First-principles data

Formula & System & Functional & Remark & Result \\
\hline
Si etch reaction in which OH⁻(aq) accompanied by N(CH3)4⁺(aq) cleaves the Si-Si bond of the model cluster Si(SiH3)3-SiH3 & 3 further explicit waters, etchant at 1 mol/L, its parts already together, associative path & ωB97M-V/SMD//B3LYP-D4 & this method missed its lab check & Gibbs free energy barrier at 25 °C (largest rise from the reactants or any preceding minimum) 59.4 kJ/mol; log10 of the per-bond transition state theory rate in s⁻¹ at 25 °C with 1 M preformed etchant complex 2.4 \\
Si–Ge bond cleavage in SiF3-Ge(SiH3)3 (a cluster model of SiGe) by F⁻ in aqueous solution & 3 further explicit waters, etchant at 1 mol/L, an alternative to the lowest path found, associative path & ωB97M-V/SMD//B3LYP-D4 & this method missed its lab check; rough, as a constrained structure stands in for a saddle; ωB97M-V's barriers for Ge and SiGe are far above those from measured etch rates & Gibbs free energy barrier at 25 °C (largest rise from the reactants or any preceding minimum) 26.3 kJ/mol \\
Si–N bond cleavage in the silicon nitride cluster model Si(NHSiH3)(NH2)2-NHSiH3 by F⁻ with NH4⁺ in aqueous solution & 3 further explicit waters, etchant at 1 mol/L, its parts already together, associative path & ωB97M-V/SMD//B3LYP-D4 & this method missed its lab check; probably overstates the barrier, as another protonated group would leave first; ωB97M-V's Si-N barriers are far below those from measured etch rates & effective activation Gibbs energy at 25 °C (maximum rise above the lowest preceding minimum, reactants and off-path minima included) 57.5 kJ/mol; log10 of the per-bond transition state theory rate in s⁻¹ at 25 °C with 1 M preformed etchant complex 2.7 \\
the aqueous oxidation of the Ge-Si bond of Ge(SiH3)(OH)F-SiH3 (a cluster model of SiGe) by peracetic acid & 3 further explicit waters, etchant at 1 mol/L, multistep oxidation & PBE0-D3(BJ)/SMD//B3LYP-D4 & this method missed its lab check; ωB97M-V's barriers for Ge and SiGe are far above those from measured etch rates & Gibbs free energy barrier at 25 °C (largest rise from the reactants or any preceding minimum) 64.9 kJ/mol; log10(k_Eyring/s⁻¹) per bond at 25 °C with 1 mol/L etchant 1.4 \\
H3PO4-induced B–O bond rupture in aqueous solution for the borosilicate glass model B(OH)2-OSi(OH)3 & 4 further explicit waters, etchant at 1 mol/L, an alternative to the lowest path found, associative path & ωB97M-V/C-PCM//B3LYP-D4 & this method missed its lab check & Gibbs free energy barrier at 25 °C (largest rise from the reactants or any preceding minimum) 61.4 kJ/mol \\
wet-etch step in which aqueous OH⁻ breaks the Si-O bond of the SiO2 cluster model SiF3-OSi(OH)3 & 1 further explicit water, etchant at 1 mol/L, associative path & ωB97M-V/SMD//B3LYP-D4 & this method missed its lab check; with so few waters the barrier may be far off & Gibbs free energy barrier at 25 °C (largest rise from the reactants or any preceding minimum) 88.6 kJ/mol; log10(k_Eyring/s⁻¹) per bond at 25 °C with 1 mol/L etchant -2.7 \\
Si–Ge bond cleavage in SiH2(GeH3)-GeH3 (a cluster model of SiGe) by F⁻ in aqueous solution & 2 further explicit waters, etchant at 1 mol/L, an alternative to the lowest path found, associative path & ωB97M-V/C-PCM//B3LYP-D4 & this method missed its lab check; rough, as a constrained structure stands in for a saddle; ωB97M-V's barriers for Ge and SiGe are far above those from measured etch rates & Gibbs free energy barrier at 25 °C (largest rise from the reactants or any preceding minimum) 52.7 kJ/mol \\
aqueous oxidation of the Si-H bond of SiH2(NH2)-H (a cluster model of hydrogen-rich nitride or polysilazane) by HO2⁻ & 3 further explicit waters, etchant at 1 mol/L, multistep oxidation & DLPNO-CCSD(T)/CBS//B3LYP-D4 plus ωB97M-V/SMD solvation & this method missed its lab check; probably overstates the barrier, as another protonated group would leave first & Gibbs free energy barrier at 25 °C (largest rise from the reactants or any preceding minimum) 58.7 kJ/mol; log10(k_Eyring/s⁻¹) per bond at 25 °C with 1 mol/L etchant 2.5 \\
aqueous-phase Si–O bond scission in the SiO2 cluster model Si(OH)F2-OSi(OH)3 by HF in the presence of H3PO4 & 3 further explicit waters, etchant at 1 mol/L, its parts already together, an alternative to the lowest path found, associative path & r²SCAN-D4/SMD//B3LYP-D4 & this method missed its lab check & Gibbs free energy barrier at 25 °C (largest rise from the reactants or any preceding minimum) 33.1 kJ/mol \\
aqueous oxidation of the Si-Si bond of Si(OH)3-SiH2CH3 (a cluster model of carbon-doped silicon) by peracetic acid & 3 further explicit waters, etchant at 1 mol/L, multistep oxidation & PBE0-D3(BJ)/SMD//B3LYP-D4 & this method missed its lab check & Gibbs free energy barrier at 25 °C (largest rise from the reactants or any preceding minimum) 72.4 kJ/mol; log10(k_Eyring/s⁻¹) per bond at 25 °C with 1 mol/L etchant 0.1 \\
OH⁻-induced splitting of the Si–N bond of the water-solvated silicon nitride cluster Si(OH)3-NHSiH3 & 2 further explicit waters, etchant at 1 mol/L, an alternative to the lowest path found, associative path & LC-ωPBE-D3(BJ)/SMD//B3LYP-D4 & this method missed its lab check; ωB97M-V's Si-N barriers are far below those from measured etch rates & Gibbs free energy barrier at 25 °C (largest rise from the reactants or any preceding minimum) 58.2 kJ/mol \\
Al-O bond-breaking step in wet etching of Al2O3 (modeled by the AlCl2(H2O)-OAl(OH)2(H2O) cluster) by liquid water & 3 further explicit waters, in pure water, hydrolysis & PBE0-D3(BJ)/SMD//B3LYP-D4 & this method missed its lab check; the metal has fewer neighbors than in many solids, so may react far more easily than its film; the metal may hold too few waters; ωB97M-V's barriers on metals are below measured ones; forms with a further bridge, which can be much lower, were left out & Gibbs free energy barrier at 25 °C (largest rise from the reactants or any preceding minimum) 53.8 kJ/mol; per-bond log10 TST rate (rate in s⁻¹) in water alone at T = 25 °C 3.4 \\
H3PO4 attack on a Si(OSiH3)F2-OSiH3 cluster representing SiO2 with Si–O bond rupture in aqueous medium & 2 further explicit waters, etchant at 1 mol/L, an alternative to the lowest path found, associative path & PBE0-D3(BJ)/SMD//B3LYP-D4 & this method missed its lab check & Gibbs free energy barrier at 25 °C (largest rise from the reactants or any preceding minimum) 61.4 kJ/mol \\
oxidation of the Si–Ge bond in the SiGe cluster model Si(GeH3)(OH)F-GeH3 by HO2⁻ in water & 3 further explicit waters, etchant at 1 mol/L, an alternative to the lowest path found, multistep oxidation & r²SCAN-D4/SMD//B3LYP-D4 & this method missed its lab check; rough, as a constrained structure stands in for a saddle; ωB97M-V's barriers for Ge and SiGe are far above those from measured etch rates & Gibbs free energy barrier at 25 °C (largest rise from the reactants or any preceding minimum) 42.5 kJ/mol \\
wet-etch step in which aqueous HF2⁻ breaks the Si-Ge bond of the SiGe cluster model Si(OH)F2-GeH3 & 3 further explicit waters, etchant at 1 mol/L, an alternative to the lowest path found, associative path & PBE0-D3(BJ)/SMD//B3LYP-D4 & this method missed its lab check; ωB97M-V's barriers for Ge and SiGe are far above those from measured etch rates & Gibbs free energy barrier at 25 °C (largest rise from the reactants or any preceding minimum) 47.6 kJ/mol \\
oxidation of SiH2F-SiH3 (a cluster analogue of silicon) at its Si-Si linkage by H2O2 plus HF in aqueous media & 3 further explicit waters, etchant at 1 mol/L, its parts already together, one-step oxidation & ωB97M-V/SMD//B3LYP-D4 & this method missed its lab check & Gibbs free energy barrier at 25 °C (largest rise from the reactants or any preceding minimum) 76.5 kJ/mol; log10 of the per-bond transition state theory rate in s⁻¹ at 25 °C with 1 M preformed etchant complex -0.6 \\
HF attack on a Si(OH)3-OSi(OH)2F cluster representing SiO2 with Si–O bond rupture in aqueous medium & 3 further explicit waters, etchant at 1 mol/L, associative path & LC-ωPBE-D3(BJ)/SMD//B3LYP-D4 & this method missed its lab check & Gibbs free energy barrier at 25 °C (largest rise from the reactants or any preceding minimum) 49.5 kJ/mol; log10(k_Eyring/s⁻¹) per bond at 25 °C with 1 mol/L etchant 4.1 \\
aqueous-phase reaction Si(GeH3)3-OH + OH⁻ breaking the Si-O bond (cluster model of SiGe) & 3 further explicit waters, etchant at 1 mol/L, associative path & PBE0-D3(BJ)/SMD//B3LYP-D4 & this method missed its lab check & Gibbs free energy barrier at 25 °C (largest rise from the reactants or any preceding minimum) 62.1 kJ/mol; log10(k_Eyring/s⁻¹) per bond at 25 °C with 1 mol/L etchant 1.9 \\
the aqueous cleavage of the Hf-O bond of Hf(OH)3-OHf(OH)3 (a cluster model of HfO2) by water & 4 further explicit waters, in pure water, hydrolysis & LC-ωPBE-D3(BJ)/SMD//B3LYP-D4 & this method missed its lab check; the metal has fewer neighbors than in many solids, so may react far more easily than its film; the metal may hold too few waters; ωB97M-V's barriers on metals are below measured ones; forms with a further bridge, which can be much lower, were left out & Gibbs free energy barrier at 25 °C (largest rise from the reactants or any preceding minimum) 59.5 kJ/mol; per-bond log10 TST rate (rate in s⁻¹) in water alone at T = 25 °C 2.4 \\
cluster-model (Si10, H-capped, (100)-like) edge SiH2-Si bond under oxidation by H2O2 with NH3 in aqueous solution & 3 further explicit waters, etchant at 1 mol/L, its parts already together, multistep oxidation & r²SCAN-D4/SMD//B3LYP-D4 & this method missed its lab check & Gibbs free energy barrier at 25 °C (largest rise from the reactants or any preceding minimum) 53.9 kJ/mol; log10 of the per-bond transition state theory rate in s⁻¹ at 25 °C with 1 M preformed etchant complex 3.4 \\
the aqueous cleavage of the Si-O bond of Si(OH)3-OSi(NH2)3 (a cluster model of silicon oxynitride) by water (helped by H3PO4) & 3 further explicit waters, etchant at 1 mol/L, an alternative to the lowest path found, associative path & r²SCAN-D4/SMD//B3LYP-D4 & this method missed its lab check & Gibbs free energy barrier at 25 °C (largest rise from the reactants or any preceding minimum) 78.1 kJ/mol \\
aqueous cleavage of the Si-Si bond of SiF3-SiH2CH3 (a cluster model of carbon-doped silicon) by HF & 3 further explicit waters, etchant at 1 mol/L, associative path & PBE0-D3(BJ)/SMD//B3LYP-D4 & this method missed its lab check & Gibbs free energy barrier at 25 °C (largest rise from the reactants or any preceding minimum) 122.9 kJ/mol; log10(k_Eyring/s⁻¹) per bond at 25 °C with 1 mol/L etchant -8.7 \\
Si-H bond oxidation by H2SO5 in aqueous solution (Si cluster model Si(SiH3)(OH)2-H) & 3 further explicit waters, etchant at 1 mol/L, its parts already together, multistep oxidation & LC-ωPBE-D3(BJ)/SMD//B3LYP-D4 & this method missed its lab check & Gibbs free energy barrier at 25 °C (largest rise from the reactants or any preceding minimum) 107.8 kJ/mol; log10 of the per-bond transition state theory rate in s⁻¹ at 25 °C with 1 M preformed etchant complex -6.1 \\
the aqueous cleavage of the In-O bond of In(OH)2(H2O)-OSi(OH)3 (a cluster model of a silicate of In) by HF with H3O⁺ & 3 further explicit waters, etchant at 1 mol/L, its parts already together, a path on which the metal first binds the new group & ωB97M-V/SMD//B3LYP-D4 & this method missed its lab check; the metal has fewer neighbors than in many solids, so may react far more easily than its film; the metal may hold too few waters; ωB97M-V's barriers on metals are below measured ones; forms with a further bridge, which can be much lower, were left out & Gibbs free energy barrier at 25 °C (largest rise from the reactants or any preceding minimum) 38.8 kJ/mol; log10 of the per-bond transition state theory rate in s⁻¹ at 25 °C with 1 M preformed etchant complex 6.0 \\